First-principles data

Crystal & Space group & System & Method & Remark & Result \\
\hline
an O vacancy with added S near the interface of amorphous HfO2 on amorphous InGaZnO4 & - & 0.0 Å into the amorphous HfO2 from interface 1 & r2SCAN & one site in one model; the glass itself may hold the carrier; the defect moves or rebonds away from this site; includes a wider rearrangement of the stack; the same calculation in HSE06 missed its lab check & (+6/+4) charge transition level above the VBM of amorphous InGaZnO$_4$ 1.40 eV; (+6/0) charge transition level above the VBM of amorphous InGaZnO$_4$ 1.47 eV \\
intermediate 1 for Si-N scission in SiF$_3$-NHSiH$_3$ (Si3N4 cluster model) by aqueous OH⁻ & - & 4 further explicit waters, etchant at 1 mol/L, associative path; at this point: adduct & B3LYP-D4/C-PCM & - & d(Si–N) for the bond to the leaving group 1.744 Å; new-bond length d(Si–O) 1.671 Å; new bond–leaving group bond angle 124 deg \\
O vacancy close to the Si(001)/HfSiO$_4$ interface & - & defect 2.7 Å deep in amorphous HfSiO$_4$ from its interface (no. 1) with the top surface of (001)-oriented Si, at a site with bonds to 2 Hf and 1 Si & TASK & one site in one model; includes a wider rearrangement of the stack; not converged with the cell's size; a lower structure may be missing; the same calculation in HSE06 missed its lab check & effective electron correlation energy, U_eff, of the defect in charge state +1 -0.36 eV \\
gas-phase dissociation GaCl2(hmds)⁺ → GaCl2⁺ + hmds & - & hmds: bis(trimethylsilyl)amido & ωB97M-V//ωB97X-D3(BJ) & not checked against measurements & dissociation energy at 0 K 3.63 eV \\
hydroxylated monoclinic HfO$_2$($\bar{1}$11) with 2.3 terminal and 2.3 bridging OH/nm² & - & reaction O-Ti(OiPr)3* + H2O → O-Ti(OH)(OiPr)2* + iPrOH (co-reactant's ligand exchange; following O-H* + Ti(OiPr)4 → O-Ti(OiPr)3* + iPrOH; the grafted Ti is bonded to two O of the surface), in-plane supercell area 1.31 nm² & HSE06-D3(BJ)//r²SCAN+rVV10 & r2SCAN+rVV10 missed its lab check on barriers; the barrier may be largely the molecule's release from another site & energy barrier measured from the adsorbed state 1.64 eV; energy of the transition state above the separated reactants 0.43 eV; energy barrier of the reverse surface reaction, from adsorbed products 0.13 eV \\
amorphous In-Ga-Zn-O (In:Ga:Zn = 3:1:1) & - & In atom (with a share of the trapped electrons; neighbours O at 2.03, 2.26 and 2.30 Å; nearest metal Ga at 2.66 Å; 1.45 Å from the defect) at an O vacancy (charge 0; the missing O was bonded to 2 In and 1 Ga; nearest metals In at 1.4 Å, Ga at 1.8 Å, In at 2.9 Å, In at 3.3 Å and Zn at 3.5 Å) & HSE06 on r²SCAN geometries & such values missed their lab check, which had only other elements; a learned potential made the glass; includes a lasting rearrangement of the glass & ¹¹⁵In quadrupolar coupling constant C_Q -554 MHz; η (EFG) 0.41 \\
a single Pt adatom on Ag(111) under 3% of biaxial tension & - & - & RPBE & the same calculation in r2SCAN+rVV10 missed its lab check on metal adatoms & atomic adsorption energy with respect to the isolated atom (negative means binding) -3.317 eV \\
the aqueous cleavage of the Si-O bond of SiF-O at a bridgehead of the cage Si(OSiH2O)3SiH (a cluster model of SiO2) by HF with H3O⁺ & - & 3 further explicit waters, etchant at 1 mol/L, its parts already together, associative path & LC-ωPBE-D3(BJ)/SMD//B3LYP-D4 & this method missed its lab check & effective activation Gibbs energy at 25 °C (maximum rise above the lowest preceding minimum, reactants included) 70.3 kJ mol⁻¹; log10 of the Eyring rate constant per bond (s⁻¹) at 25 °C and 1 M preassociated etchant 0.5 \\
diffusion of calcium in bulk rhodium & - & - & r2SCAN & this method missed its lab check & Ca_Rh–V_Rh pair migration barrier 1.80 eV \\
amorphous In-Ga-O with In:Ga = 2:1 & - & O atom (bonded to 2 In and 1 Ga; 3.36 Å from the defect) at an O vacancy with one H 4.1 Å away (charge -1; as H on metal; the missing O was bonded to 1 In and 2 Ga; the metals nearest to the vacant site are In at 1.6 Å, In at 1.6 Å, In at 2.9 Å, In at 3.2 Å and Ga at 3.5 Å) & r2SCAN & not checked against measurements; a learned potential made the glass; metals trap two of the electrons, and in HSE06 such forms are almost never as stable as charge +1; without the cell's charged background, about 0.2 eV higher per unit of positive charge; with the core hole its sign may differ & initial-state O 1s core-level shift (CLS) from the mean O binding energy in the defect-free film 0.32 eV; initial-state ΔBE(O 1s) vs. the same atom without the defect 0.05 eV \\
non-crystalline HfOF$_2$ & - & reaction Hf* + F* + HI(g) → HfI* + HF(g) at a top Hf atom (originally bonded to 6 F), 1.39 nm² slab cell & rev-vdW-DF2//r²SCAN+rVV10 & not checked against measurements; one site of one small amorphous model & ligand uptake energy (negative = exothermic) 0.44 eV \\
MFM capacitor at V = 0 (film: Pca21 Hf$_{0.5}$Zr$_{0.5}$O$_2$ (001), both electrodes: TiN (111) with Ti termination) & - & 8 cation planes thick, ordered alloy, rock-salt TiN strained to fit the film, abrupt single-domain model, polarization counted from cubic fluorite, with Ta in place of the metal of the electrode's first plane at its top interface & PBEsol on r²SCAN+rVV10 geometries & not checked against measurements; such voltages were far off in lab checks, mostly with the wrong sign & built-in potential at zero displacement field (top minus bottom electron barrier) 0.43 V \\
Si(100)-2×1 surface saturated with H–Si–Si–OH dimers, all oriented the same way within a row & - & N atom (bonded to 2 C and Ta; N-C 1.45 to 1.46 Å, N-Ta 1.98 Å) of intact adsorbed Ta(NMe2)5, areal coverage of 0.85 per square nanometer & PBEsol ΔSCF on r²SCAN+rVV10 geometries & not checked against measurements; the surface is metastable, as it has a lower form & nitrogen 1s core-level binding-energy shift relative to N bonded to 2 C and Ta in gaseous Ta[N(CH3)2]5, mean of 5 atoms of this kind -0.25 eV \\
NbN & P$\bar{6}$m2, No. 187 & Ga-for-N substitution (Ga$_\text{N}$) & r2SCAN & not checked against measurements & E$_{sol}$(Ga) vs. bulk Ga and N$_2$ 7.93 eV \\
single W atom adsorbed on the Ru(0001) surface at 1/4 ML N coverage & - & - & RPBE & not checked against measurements; the added element's arrangement is assumed & minimum activation energy for surface diffusion by hopping 0.735 eV \\
short-circuited Mo(110)/wurtzite Al$_{0.67}$Sc$_{0.33}$N(0001)/Mo(110) capacitor & - & 8 cation planes thick, ordered alloy with zigzag chains of the rarer cation, bcc Mo strained to fit the film, abrupt single-domain model, with Ta in place of the metal of the electrode's first plane at its top interface, polarized toward the top interface & PBEsol with a finer k-mesh on r²SCAN+rVV10 geometries & the same calculation in HSE06 missed its lab check & electron Schottky barrier height with polarization pointing away from the interface 0.82 eV; n-type Schottky barrier with polarisation pointing towards the interface 1.19 eV; φ$_{Bp}$ at the interface where P points from the electrode into the film 2.05 eV; hole SBH at the interface on the head side of the polarization vector 1.67 eV \\
O-site vacancy in 1:1 Ga:Sn amorphous oxide (cation atomic ratio) & - & mean over sites, E$_F$ = E$_{CBM}$, vs. ½O$_2$ & HSE06 (relaxed in HSE06) & a learned potential made the glass; not checked against measurements & defect formation energy, q = +2 3.16 eV \\
amorphous In-Zn-O with In:Zn = 5:1 & - & metal atom (of those within 4 Å) whose 1s level changes most at interstitial H (charge +1) & LAK on r²SCAN geometries & such values missed their lab check; a learned potential made the glass; some sites include a lasting rearrangement of the glass & zinc-67 quadrupolar coupling magnitude C_Q averaged across 7 sites where the atom is zinc 26.8 MHz; lowest absolute value of C_Q(⁶⁷Zn) across 7 Zn-occupied sites 16.9 MHz; highest absolute value of C_Q(⁶⁷Zn) across 7 Zn-occupied sites 56.2 MHz; 1σ spread in the magnitude of C_Q(⁶⁷Zn) across 7 Zn sites 15.0 MHz \\
Si(OH)(NH$_2$)$_2$(N(SiH$_3$)$_2$) + H$_2$O$_2$ → Si(OH)(NH$_2$)$_2$(OOH) + SiH$_3$(NHSiH$_3$) (in water) & - & 1 M undissociated species in pure water, implicit solvent only & ωB97M-V/SMD//B3LYP-D4 & checked against only a few measurements & reaction free energy at 25 °C -21.4 kJ mol⁻¹; electronic energy difference ΔE$_{el}$ (products minus reactants) -10.5 kJ mol⁻¹ \\
alpha-quartz SiO$_2$ & P3$_2$21, No. 154 & Na–S defect pair (Na$_\text{i}$–S$_\text{O}$), charge 0, spin 1/2, about C1 symmetry, nucleus: O with 2 Si at 1.61 Å, 3.63 Å from the atom with the most spin & r²SCAN on HSE06 geometries & in a test radical the isotropic part was over 25% off the all-electron value & isotropic hyperfine interaction with the oxygen-17 nucleus -9.41 MHz; anisotropic part b of the ¹⁷O hyperfine interaction (A∥ = a$_{iso}$ + 2b) -1.41 MHz \\
gaseous MgH(OiPr) & - & name: hydrido(isopropoxo)magnesium & G0W0@ωB97X-D3(BJ)//ωB97X-D3(BJ) & not checked against measurements & binding energy of the occupied level numbered 8 from the HOMO, degenerate sets counted once 15.9 eV; binding energy of the occupied level numbered 9 from the HOMO, degenerate sets counted once 18.9 eV; binding energy of the occupied level numbered 10 from the HOMO, degenerate sets counted once 22.2 eV; binding energy of the occupied level numbered 11 from the HOMO, degenerate sets counted once 24.0 eV; binding energy of the occupied level numbered 12 from the HOMO, degenerate sets counted once 29.4 eV \\
gas-phase ligand exchange Ru(acac)3 + BH3 → RuH(acac)2 + BH2OC(CH3)(CHC(CH3)(O)) & - & acac: acetylacetonate & ωB97X-D3(BJ) & - & length of the reacting Ru–O bond in the first reactant 2.00 Å; Mayer bond order in reactant 1 of the Ru–O bond involved in the reaction 1.09; net charge on the Ru atom in reactant 1 by Hirshfeld partitioning 0.57 e; R_B–H (reacting bond in reactant 2) 1.20 Å; BO_Mayer(B–H) of the reacting bond in reactant 2 0.98; Hirshfeld charge on B in the second reactant 0.18 e \\
fluorinated bixbyite In2O3(111), with 10.1 F per nm² & - & recoil ejection of F from the surface, kick along the outward normal to the F atom, which has 2 F-In bonds to the surface and lies 0.39 Å below the highest atom, 1.78 nm² cell at 0 K, one trajectory after a recoil of 5.52 eV & r²SCAN molecular dynamics & - & instantaneous E$_k$ of F in the surface-normal direction at 7.39 fs 4.65 eV; instantaneous E$_k$ of F in the surface-normal direction at 15.84 fs 3.22 eV; instantaneous E$_k$ of F in the surface-normal direction at 24.3 fs 2.21 eV; instantaneous E$_k$ of F in the surface-normal direction at 36.74 fs 1.43 eV; instantaneous E$_k$ of F in the surface-normal direction at 51.71 fs 1.02 eV; instantaneous E$_k$ of F in the surface-normal direction at 68.7 fs 0.83 eV \\
cubic BN & - & O–C defect pair (O$_\text{N}$–C$_\text{N}$), charge +1, spin 1/2, about C1 symmetry, nucleus: N with 4 B at 1.56 to 1.59 Å, 2.51 Å from the atom with the most spin & HSE06 & - & ¹⁴N A-tensor eigenvalue of smallest magnitude 2.36 MHz; ¹⁴N A-tensor eigenvalue of intermediate magnitude 2.43 MHz; principal ¹⁴N hyperfine coupling constant of largest magnitude 11.8 MHz; core-polarization correction to the ¹⁴N Fermi-contact hyperfine coupling -3.02 MHz \\